Calculated properties

r2SCAN meta-GGA run on amorphous indium gallium zinc oxide with an atomic ratio of In:Ga:Zn = 4:2:3, O atom (bonded to 2 In and 1 Ga; 2.78 Å from the defect) at an O vacancy holding one H (charge +1; as H on metal; the missing O was bonded to 3 In and 1 Zn; nearest metals In at 1.9 Å, Zn at 2.0 Å, In at 2.5 Å, In at 3.1 Å and Zn at 3.5 Å) (remark: such values missed their lab check; a learned potential made the glass) finished: ¹⁷O NMR quadrupolar coupling parameter C_Q = 4.12 MHz, electric-field-gradient (EFG) asymmetry η = 0.18
PBEsol ΔSCF on r2SCAN+rVV10 geometries run on α-cristobalite SiO₂(101) with 4.9 Q³ silanols/nm², Hf atom (in C8H21HfO4; bonded to 4 O, and to 2 O of the surface) of reacted Hf(OEt)4 (turned into C8H21HfO4 (with H from the slab, on O)), coverage 0.61 per nm² (remark: its lab check passed, but had no case like this; its calibration, in a metal, may not carry over; other products may be lower; less sure for a transition metal in a compound) finished: BE(Hf 4f7/2) relative to E_vac of the surface prior to adsorption (single-line experimental calibration) = 21.02 eV
PBEsol on r2SCAN+rVV10 geometries run on germanium-alloyed rutile TiO₂ containing 1 Ge in place of Ti per 8 formula units, (101) film clamped to the lattice of MoO2, space group P1, the ideal rutile cell's axes (remark: this method missed its lab check) finished: a-axis high-frequency permittivity ε∞ = 5.90, relative permittivity at optical frequencies for E ∥ b = 6.18, optical dielectric constant along the c axis = 7.86
r2SCAN meta-GGA run on MoP₂ (space group #36), r2SCAN structure, axes a < c < b finished: product of bulk resistivity and electron mean free path for current along a, with constant mean free path = 44.0 ×10⁻¹⁶ Ω m², product of bulk resistivity and electron mean free path for current along b, with constant mean free path = 91.8 ×10⁻¹⁶ Ω m², (ρ₀λ)_c, constant mean free path = 34.9 ×10⁻¹⁶ Ω m², product of bulk resistivity and electron mean free path ρ0λ (constant λ, conductivity averaged over directions) = 48.1 ×10⁻¹⁶ Ω m²
RPBE on rescaled r2SCAN geometries run on Ru (space group #194), O trapped at a vacancy (remark: not checked against measurements) finished: log10 of the vacancy-to-host-atom ratio at which half of the oxygen is trapped at 100 °C = -34.4, log10 of the vacancy-to-host-atom ratio at which half of the oxygen is trapped at 400 °C = -19.2, log10 of the vacancy-to-host-atom ratio at which half of the oxygen is trapped at 800 °C = -12.2
r2SCAN+rVV10 run on In_3 cluster on an h-BN monolayer, lowest form found, unreacted with the surface (remark: this method missed its lab check) finished: Eb = [n E_adatom/slab − E_cluster/slab − (n − 1) E_slab]/n = 0.89 eV, ΔE for detaching one adatom to infinite separation on the surface = 1.33 eV, Eb/n relative to isolated gas-phase atoms (positive = bound) = 1.21 eV
PBEsol on r2SCAN geometries run on InN (space group #186), slip by 1/3[-12-10] on (10-10), between atomic planes 2.05 Å apart, with 10×10²⁰ free holes per cm³ (remark: not checked against measurements) finished: unstable stacking-fault energy, relaxed only along the normal = 1396 mJ/m²
PBEsol (partly with r2SCAN force constants) + T-matrix and Boltzmann transport run on MgO (space group Fm-3m), K on Mg's site, charge -1, no free-carrier scattering, 1e20 defects/cm³ (remark: the same calculation in r2SCAN missed its lab check on dopants that give free carriers) finished: mean phonon-defect scattering rate τ⁻¹ at 2 THz from the mass perturbation VM alone = 0.040 ns⁻¹, mean phonon-defect scattering rate τ⁻¹ at 3 THz from the mass perturbation VM alone = 0.24 ns⁻¹, mean phonon-defect scattering rate τ⁻¹ at 4 THz from the mass perturbation VM alone = 1.0 ns⁻¹, mean phonon-defect scattering rate τ⁻¹ at 6 THz from the mass perturbation VM alone = 14 ns⁻¹, mean phonon-defect scattering rate τ⁻¹ at 8 THz from the mass perturbation VM alone = 41 ns⁻¹, mean phonon-defect scattering rate τ⁻¹ at 12 THz from the mass perturbation VM alone = 12 ns⁻¹
RPBE run on P at the Σ5 (310)[001] symmetric tilt grain boundary in fcc Rh, one solute atom per 0.91 nm² (remark: only its sign in r2SCAN was checked against measurements) finished: Rice-Wang strengthening energy per solute atom (positive = strengthening, negative = embrittling), solute in its most stable site on either fracture surface = -0.67 eV
r2SCAN-D4//ωB97X-D3(BJ) run on cleavage of the AsBr–O bond in gas-phase AsOBr (remark: not checked against measurements) finished: bond cleavage energy at 0 K = 5.16 eV
CCSD(T) with measured sublimation enthalpies and rev-vdW-DF2's formation energy of the solid run on reaction 3 RhCp(CO)2(g) + 8 SiH2I2(g) → Rh3Si4(s) + 3 CpH(g) + 4 SiI4(g) + 6 CO(g) + 13/2 H2(g) finished: ΔHr at 298 K = -3.69 eV
HSE06-D3(BJ)//r2SCAN+rVV10 run on otherwise adsorbate-free Si(001)-(2×1), reaction H* + H* → H2(g) (recombinative desorption) at neighbouring atoms of two dimers in one row (Si-H and Si-H), 2.36 nm² cell (remark: not checked against measurements; a bare dimer is flat rather than buckled in some state; the reference surface relaxed to a lower form) finished: E_rxn to fully separated products = 1.86 eV, ΔEr to the adsorbed product state, prior to desorption = 2.10 eV
HSE06 hybrid DFT run on zinc-blende Si₀.₅Ge₀.₅, V_Si, an ordered alloy, charge -3, spin 1/2, about C2v symmetry, nucleus: Ge with 4 Si at 2.40 to 2.41 Å, 4.16 Å from the atom with the most spin, mean of 4 alike (remark: the isotropic part lacks core polarization) finished: smallest-magnitude principal value of the ⁷³Ge hyperfine tensor = -5.28 MHz, intermediate-magnitude principal value of the ⁷³Ge hyperfine tensor = -5.44 MHz, principal ⁷³Ge HFCC of greatest magnitude = -8.40 MHz
DFT (PBEsol) run on polar orthorhombic (Pca21) Hf0.5Zr0.5O2 with Y on 12.5% of the cation sites and compensating vacancies on 3.12% of the O sites, (001) film at +2% biaxial strain, one quasi-random Hf14Zr14Y4O62 cell, single domain, axis 1 the long one and 3 along the polarization as counted from fluorite (remark: not checked against measurements) finished: piezoelectric strain coefficient d33,f of a clamped thin film, normal to the film plane = -4.72 pm/V
r2SCAN-D4//ωB97X-D3(BJ) run on the gas-phase dissociative electron attachment e⁻ + As(O)H → AsO⁻ + H (remark: not checked against measurements) finished: thermochemical threshold at 0 K = 0.96 eV
r2SCAN meta-GGA run on Al (space group Fm-3m), Mn-N pair (Mn on Al's site and interstitial N), 108-site supercell, 4.33 Å apart, sharing 1 host neighbour, N beside 4 Al finished: Mn magnetic moment = 3.27 μB, N magnetic moment = 0.00 μB
transition-state theory on rev-vdW-DF2//r2SCAN+rVV10 run on α-Al₂O₃ (0001), clean surface, etch step NF3(g) → F (on 1 Al) + NF2 (on 1 O) (NF3 breaking its N-F bond), 1.37 nm² cell (remark: not checked against measurements; a lower path may exist) finished: log10 of the reaction rate per free site (s⁻¹) from the gas at 1 Torr and 25 °C = 3.9, log10 of the reaction rate per free site (s⁻¹) from the gas at 1 Torr and 250 °C = 3.2, log10 of the reaction rate per free site (s⁻¹) from the gas at 1 Torr and 600 °C = 3.0, log10 of the unimolecular rate constant in s⁻¹ at 25 °C, adsorbed state to transition state = 8.5, log10 of the unimolecular rate constant in s⁻¹ at 250 °C, adsorbed state to transition state = 10.6, log10 of the unimolecular rate constant in s⁻¹ at 600 °C, adsorbed state to transition state = 11.7
r2SCAN-D4//ωB97X-D3(BJ) (ωB97X-V for some structures) run on WOF₄ + H₂O → W(OH)₂F₄ (addition, gas phase) (remark: not checked against measurements) finished: ΔH‡(298 K) relative to separated reactants on the singlet surface = 48.1 kJ mol⁻¹
HSE06 (relaxed in HSE06) run on N_O in amorphous In-Ga-Zn-O (In:Ga:Zn = 10:1:1), at an O site originally bonded to Zn at 1.97 Å, In at 2.13 Å, Ga at 2.15 Å, In at 2.21 Å, Fermi level at the conduction band minimum, against ½N2 and ½O2 (remark: a learned potential made the glass; not checked against measurements, and a related check on crystals missed; one site in one model) finished: energy required to form the defect in charge state +1 = 5.05 eV, energy required to form the defect in charge state 0 = 4.63 eV, energy required to form the defect in charge state -1 = 4.49 eV
DFT-LDA run on (B + Ta)-doped rutile TiO₂ (8-f.u. cell, Ti sites substituted with 1 B and 1 Ta), lowest arrangement found, stress-free, space group P1, the ideal rutile cell's axes a ≤ b (remark: the same calculation in r2SCAN+rVV10 missed its lab check; the cell is polar, so this may be a frozen ferroelectric's response; undoped rutile TiO2 comes out much too soft) finished: soft-mode frequency along the a axis = 52 cm-1, frequency of the soft mode polarized along b = 52 cm-1, soft-mode wavenumber along c = 251 cm-1, soft-mode dielectric strength normalised to the sum over all polar phonons (E ∥ a) = 0.26, soft-mode fraction of the ionic dielectric tensor component ε_ion,bb = 0.14, fractional soft-mode contribution to ε_ion along c = 0.43
r2SCAN+rVV10 run on Ir(111) surface carrying 3.9 adsorbed bromine atoms per nm², with no termination before adsorption, reaction Br(g) → Br(surface), 0.76 nm² cell (remark: this method missed its lab check) finished: integral reaction energy at this coverage, averaged from zero coverage = -3.19 eV
rev-vdW-DF2//r2SCAN+rVV10 run on amorphous HfO2 with 6.7 OH per nm², reaction MoO2Cl2 → MoO2Cl* + Cl* at a full inhibitor layer of (dimethylamino)trimethylsilane (bound by SiMe3(NMe2) + H* → SiC3H9* + C2H7N; 2.5 per nm²), less one molecule per cell,, 1.19 nm² cell (remark: not checked against measurements; from a constrained structure, not a true saddle; one patch of a glass that a learned potential made) finished: transition-state energy referenced to the reactants at infinite separation = -1.33 eV, transition-state destabilization by the inhibitor (positive if raised), inhibited minus uninhibited surface at their respective best sites = 0.02 eV
scalar-relativistic r2SCAN run on an isolated pair of neutral Ar and Ag atoms, lowest electronic state found, relative to the separate atoms (remark: not checked against measurements) finished: potential energy of interaction with the atoms 0.6 Å apart = 887.8 eV, potential energy of interaction with the atoms 0.7 Å apart = 530.6 eV, potential energy of interaction with the atoms 0.8 Å apart = 314.3 eV, potential energy of interaction with the atoms 0.9 Å apart = 191.9 eV, potential energy of interaction with the atoms 1 Å apart = 121.7 eV, potential energy of interaction with the atoms 1.1 Å apart = 79.64 eV
r2SCAN+rVV10 run on Ni(100) surface carrying 12.5 adsorbed nitrogen atoms per nm², with no termination before adsorption, 0.96 nm² cell (remark: a lower structure may exist; a rebuilt layer, which a real surface needn't reach; its electronic state is in doubt; the slab may be too thin) finished: back bonds broken per computational cell = 8
r2SCAN+rVV10//rev-vdW-DF2 run on dissociation of adsorbed Ir(C₂H₅)(CO)₃ into adsorbed Ir(C₂H₄)(CO)₃ and H on the Al/Ir-terminated IrAl(110) surface (remark: this method puts whole depositions too far uphill) finished: reaction energy with each species adsorbed separately = -0.37 eV
r2SCAN+rVV10 with PBEsol's Born charges and ε∞ run on Ca₂TiO₄ (Ruddlesden-Popper), (001) film at 0% biaxial strain, space group Pbca, the ideal Ruddlesden-Popper cell's axes a ≤ b, single domain at 0 K and fixed strain (remark: this method missed its lab check) finished: min. principal dielectric constant (static) = 18.1, intermediate principal static relative permittivity = 61.3, highest principal value of the static permittivity tensor = 83.1
HSE06 ΔSCF on r2SCAN geometries run on 4H-SiC (space group P63mc), O on C's site next to interstitial H, 4H polytype, charge +1, on the C site with 4 Si at 1.88 to 1.90 Å, atom: O with 3 Si at 1.76 to 1.97 Å, part of the defect (remark: such values missed their lab check) finished: ΔEB(O 1s) relative to O_C (q = +2) = -1.31 eV
harmonic transition-state theory on r2SCAN+rVV10//rev-vdW-DF2 run on CH₂N(ads) → CH₂(ads) + N(ads) on Si-terminated PtSi(011) (axes b < a < c) (remark: the same calculation in rev-vdW-DF2 missed its lab check on barriers; the surface itself rearranges; a lower minimum than the products' lies just after the saddle; a much lower path may exist) finished: log₁₀(k_−1/s⁻¹), reverse step, per site with θ = 1 for each reacting adsorbate, T = 300 °C = 2.1
LC-ωPBE-D3(BJ)/SMD//B3LYP-D4 run on Si–Si bond-breaking reaction between HF₂⁻ and SiH₂(OH)-Si(GeH₃)₃, a cluster model for SiGe, in water, 3 further explicit waters, etchant at 1 mol/L, associative path (remark: this method missed its lab check) finished: ΔG of the reactant complex vs. separated reactants (25 °C) = 28.2 kJ mol⁻¹, ΔG‡(TS1) vs. separated reactants (Si–F formation, 25 °C) = 61.8 kJ mol⁻¹, free energy of intermediate 1 (adduct) at 25 °C with respect to the separated reactants = 36.1 kJ mol⁻¹, ΔG_TS2 (Si-Si breaking, T = 25 °C, relative to the free reactants) = 65.6 kJ mol⁻¹, free energy of intermediate 2, with the bond cleaved and a new group on the centre, relative to the isolated reactants at 25 °C = 55.8 kJ mol⁻¹, ΔG(TS3, H transfer) vs. separated reactants at 25 °C = 55.1 kJ mol⁻¹
rev-vdW-DF2 run on NH adsorbed on Al/Rh-terminated RhAl(110) (remark: this method missed its lab check) finished: formation energy with NH₃(g) and H₂(g) as reference states = -0.24 eV
harmonic transition-state theory on rev-vdW-DF2 run on dissociation step *CNH₂ → *NH₂ + *C on the Al-terminated (110) facet of Al₃Ta (remark: this method missed its lab check on barriers) finished: log10 of the forward rate coefficient in s⁻¹ at 200 °C = 5.5, log10 of the forward rate coefficient in s⁻¹ at 300 °C = 6.9, log10 of the forward rate coefficient in s⁻¹ at 400 °C = 7.9
r2SCAN meta-GGA run on a-InZnO (In:Zn = 1:2), O atom (bonded to 2 In and 2 Zn; 3.92 Å from the defect) at interstitial H (charge -1; as a hydroxyl; nearest metals Zn at 2.3 Å, Zn at 2.4 Å, Zn at 2.5 Å, In at 2.8 Å and Zn at 3.0 Å) (remark: not checked against measurements; a learned potential made the glass; metals trap two of the electrons, and in HSE06 such forms are almost never as stable as charge +1; without the cell's charged background, about 0.2 eV higher per unit of positive charge; with the core hole its sign may differ) finished: initial-state contribution to the O 1s binding energy shift from the average over O atoms in the defect-free film = 0.38 eV, initial-state contribution to the O 1s binding energy shift, referenced to the same atom with no defect present = -0.05 eV